Computed values

When the complex formed by a phosphorus-on-nitrogen substitution and a magnesium-on-gallium substitution (P_{N}–Mg_{Ga}) in α-GaN is calculated with hybrid DFT (HSE06) (remark: Mg_Ga–P_N(+5) may not be converged; Mg_Ga–P_N can rearrange into a lower defect), the E_b (positive means attraction) for Fermi energy at the valence band edge is 3.76 eV.
We ran DFT (r2SCAN) on the (103) face of BaMn₂Sn₂ in I4/mmm (terminated by Mn over Sn) and found that its μ_loc (topmost Mn atoms) is 4.20 μB.
When the (10-10) surface of Mg3Ta6O11 in P-3m1 (ending in half a plane of O over MgO) is calculated with DFT (r2SCAN), the direction-averaged surface stress (tensile positive) is -0.7 N/m.
We ran r2SCAN+rVV10 with HSE06 band edges on a chlorine-on-sulfur substitution (Cl_{S}) in molybdenite (MoS₂) in P6₃/mmc and found that its (+/0) CTL above the VBM is 0.97 eV and its (+/0) CTL below the CBM is 0.50 eV.
When the (101̄0) face of GaNiU in P6̄2m (terminated by GaNiU over Ga) is calculated with DFT (r2SCAN), the work function φ is 3.18 eV.
We ran hybrid DFT (HSE06) on the (001) surface of Sr3Se2S in Immm (ending in Se over Sr, from the bulk band edges) and found that its conduction band minimum below the vacuum level is 2.24 eV.
We ran DFT (r2SCAN) on the (101̄1) face of BaGdO₂ in R3̄m (terminated by half a plane of Gd over O) and found that its μ_loc (topmost Gd atoms) is 6.80 μB.
When the complex formed by a missing oxygen atom and a missing gallium atom (V_{O}–V_{Ga}) in beta-Ga₂O₃ in C2/m is calculated with hybrid DFT (HSE06) (remark: a lower state of v_Ga–v_O(+2) may be missing; v_Ga–v_O can rearrange into a lower defect), the M_tot (q = +2) is 1 μB.
We ran DFT (r2SCAN) on a neutral missing phosphorus atom (V_{P}) in chalcopyrite BeGeP₂ (at the P-rich extreme) and found that its E_f is 2.75 eV.
We ran r2SCAN+rVV10 on the (010) face of As₃H₅O₁₀ in P1̄ (terminated by H over O and H, from the bulk band edges) and found that its conduction band minimum below the vacuum level is 3.47 eV.
We ran PBE0 on the complex formed by a scandium-on-hafnium substitution and a calcium-on-hafnium substitution (Sc_{Hf}–Ca_{Hf}) in baddeleyite-type HfO₂ (remark: the host may rearrange around Ca_Hf–Sc_Hf(-1)) and found that its (−/3−) CTL above the VBM is 2.01 eV.
When a missing silver atom (V_{Ag}) in AgBHg₂S₄ in Pmn2₁ is calculated with hybrid DFT (HSE06) (remark: further charges may be stable), the (3+/+) CTL above the VBM is 0.30 eV, the (3+/+) CTL below the CBM is 1.34 eV, the (+/−) CTL above the VBM is 0.34 eV and the (+/−) CTL below the CBM is 1.30 eV.
When Al vacancy in ZnAl2O4 spinel in Fd-3m is calculated with r2SCAN with HSE06 band edges, the PL FWHM (300 K, electron capture, initial charge -2) is 0.70 eV.
We ran hybrid DFT (HSE06) on the (100) face of CuLa₂S₅Sb in Ima2 (terminated by half a plane of S over LaCu, from the bulk band edges) and found that its ionisation energy is 6.64 eV.
When Al on Si's site next to O on C's site in 4H-SiC in P63mc is calculated with hybrid DFT (HSE06) (remark: shallow levels aren't counted), the q_max (most positive stable charge) is 1 e and the minimum stable charge is -1 e.
We ran r2SCAN+rVV10 with HSE06 band edges on interstitial H in Ga2Te5 in I4/m (in the growth that favours it most) (remark: further charges may be stable) and found that its E_form at the VBM (q = +1) is 0.72 eV and its E_form at the VBM (q = 0) is 2.23 eV.